- AlCu$_2$InNi$_2$Ti$_2$ [No. 115]: r2SCAN meta-GGA shear modulus 64.4 GPa, Young's modulus 170 GPa, Poisson ratio 0.32, density 7.34 g/cm³, hydrostatic bulk modulus 157 GPa, universal anisotropy index 1.5
- Nb$_2$PtTi [No. 131]: r2SCAN meta-GGA states at Fermi level with spin-orbit coupling 0.64 per eV per atom, cohesive energy with spin-orbit coupling 6.20 eV/atom
- BiZr4Te3 [Pmmn]: r2SCAN+rVV10 colour CIELAB (L*) 74, colour CIELAB (a*) -1, colour CIELAB (b*) 4, colour CIELAB (C*) 5
- Ga$_9$Rh$_2$ [No. 7]: r2SCAN meta-GGA mean Bader charge (Rh) -0.99 e, mean Bader charge (Ga) 0.22 e
- C$_{15}$H$_{12}$AgF$_3$N$_4$O$_3$S [No. 2]: r2SCAN+rVV10 electrons per atom (filled shells, N 2p) 3.9, band centre from the valence band top (filled shells, N 2p) -5.07 eV, electrons per atom (filled shells, H 1s) 0.6, band centre from the valence band top (filled shells, H 1s) -6.58 eV, electrons per atom (filled shells, S 3p) 1.4, band centre from the valence band top (filled shells, S 3p) -7.03 eV
- BClSe [No. 12]: r2SCAN+rVV10 shifted to the HSE06 gap onset of direct absorption at 1 per μm 2.98 eV, theoretical onset above band gap 0.09 eV, onset of direct absorption at 10 per μm 2.99 eV, direct absorption at 589 nm 0.00 per μm, efficiency of an ideal solar cell 0.5 μm thick by direct absorption 4.7 %
- LaCuO3 [R-3c]: r2SCAN meta-GGA (remark: With all its spins parallel, the crystal lies 90 meV per spin above this order in r2SCAN, which is far less than in the model. So its spins don't follow the model, and none of these values can be relied on) mean spins with what they induce (Cu) 0.97 μB
- Ba$_4$Bi$_3$F$_{17}$ [No. 1]: r2SCAN meta-GGA nearest neighbours (Bi–F) 2.27 Å, nearest neighbours (Ba–F) 2.62 Å, nearest neighbours (F–F) 2.82 Å